Calculated properties

Formula	Symmetry	System	Functional	Remark	Result
Sn(SH)⁺ → Sn⁺ + SH (gas phase)	-	-	ωB97M-V//ωB97X-D3(BJ)	not checked against measurements	dissociation energy at 0 K 3.00 eV
NbB2	P6/mmm	interstitial Ru	RPBE on r²SCAN geometries	not checked against measurements; it pushes an atom of B off its site	E$_{sol}$(Ru) vs. bulk Ru 6.42 eV
P21/c ZrO$_{2}$ with 6.25% of the cations replaced by Sc, charge-balanced by O vacancies at 1.56% site concentration	-	in-plane cell vectors of the polar phase's (001) plane scaled by 0% biaxial strain, own orientation of lowest energy, one special quasi-random Zr$_{30}$Sc$_{2}$O$_{63}$ cell	r²SCAN+rVV10	not checked against measurements	min(a$_{pc}$, b$_{pc}$, c$_{pc}$) 5.060 Å; median of the three pseudocubic lattice parameters 5.260 Å; longest pseudocubic lattice parameter 5.286 Å
Si-rich a-SiN:H with 13 at.% H (Si$_{52}$N$_{56}$H$_{16}$ model)	-	reaction Si-Si + HF → Si-F + H-Si of one molecule with one Si-Si bond, at one 2.56 Å bond picked for a low transition state, with the attacked Si bonded to 1 H, 2 N and 1 Si, and the leaving Si to 1 N and 3 Si at angles of 89°, 118° and 126° to the bond	PBE0-D3(BJ) on r²SCAN+rVV10 geometries	the glass is a bond-switching model	calculated supercell bandgap at the Γ point prior to insertion of the molecule 4.08 eV; calculated Γ-point band gap of the supercell in the pre-reaction complex 4.07 eV; calculated Γ–Γ gap of the periodic cell in the product configuration 4.12 eV
Pca21-phase Hf$_{0.5}$Zr$_{0.5}$O$_{2}$ with W on 12.5% and vacancies on 6.25% of the cation sites, the vacancies compensating the dopant charge	-	zero external stress, single Zr$_{14}$Hf$_{12}$W$_{4}$O$_{64}$ SQS cell, concerted ferroelectric switching via tetragonal geometry	DFT (r2SCAN)	not checked against measurements; the polar phase is strongly distorted; the tetragonal structure is distorted	switching barrier E$_{b}$ 92.6 meV per formula unit; energy offset of the reversed-polarization state from the starting state, without dopant migration 33.3 meV per formula unit; P$_{sp}$ (half the switching charge along c) 33.9 μC/cm²
gas-phase abstraction MoH2Cp2 + H → MoHCp2 + H2	-	-	ωB97M-V on a saddle from the learned potential OrbMol-v2	not checked against measurements; DFT didn't confirm this saddle	electronic energy of the doublet transition state relative to the separated reactants -13.6 kJ mol⁻¹
La-doped wurtzite GaN with La on 16.7% of cation sites	-	(0001) epitaxial film, -2% biaxial strain, alloy modeled by one Ga$_{40}$La$_{8}$N$_{48}$ SQS	DFT (LDA)	not checked against measurements	open-circuit longitudinal sound velocity along the c axis 6.93 km/s
4-atom Au cluster on bare β-Si$_{3}$N$_{4}$(0001)	-	most stable isomer not lying flat on the surface	r²SCAN+rVV10	the surface is metastable, as it has a lower form	shortest Au-Au internuclear distance in the cluster 2.53 Å; shortest distance to a surface N atom 2.07 Å; net atomic charge summed over the cluster, Bader method -0.73 e; μ$_{spin}$(cluster), Hirshfeld 1.0 μB; adhesion energy relative to the free cluster frozen in its supported geometry (positive = bound) 7.91 eV
reaction Mo(PhEt)2(g) + 22/3 (CH3)2NNH2(g) → Mo(s) + 22/3 CH3NCH2(g) + 22/3 HCN(g) + 26/3 CH4(g)	-	PhEt: ethylbenzene	CCSD(T) with measured sublimation enthalpies	-	ΔH$_{rxn}$(298 K) 0.86 eV
TiN(111), with a full layer of O in the places of the next N, and H on one O in three	-	reaction OH* + BuSH → SBu* + H2O (BuSH = butanethiol), 0.93 nm² cell	r²SCAN+rVV10	not checked against measurements	reaction energy from the separated reactants to the separated products 0.30 eV
gas-phase dissociation HfCp(OMe)2⁺ → HfCp(OMe) + OCH3⁺ (rearranged)	-	-	ωB97M-V//ωB97X-D3(BJ)	not checked against measurements; spin-contaminated	dissociation energy at 0 K 6.48 eV
amorphous SiO$_{2}$ with a methylated surface, used as a model of SiOCH, having 2.8 Si-CH$_{3}$ and 1.4 OH per square nanometer	-	H2O adsorbed on a full inhibitor layer of (dimethylamino)trimethylsilane (bound by SiMe3(NMe2) + H* → SiC3H9* + C2H7N; 0.7 per nm²), simulation cell cross-section 1.45 nm²	transition-state theory on rev-vdW-DF2//r²SCAN+rVV10	r2SCAN+rVV10 missed its lab check on layers' densities and losses; one patch of a glass that a learned potential made; the slab may have a lower form	Arrhenius parameter E$_{a}$ of molecular desorption at 250 °C 0.17 eV; lg(k$_{des}$/s⁻¹), molecular desorption, T = 150 °C 12.4; lg(k$_{des}$/s⁻¹), molecular desorption, T = 250 °C 12.8; lg(k$_{des}$/s⁻¹), molecular desorption, T = 350 °C 13.0; lg(k$_{des}$/s⁻¹), molecular desorption, T = 450 °C 13.2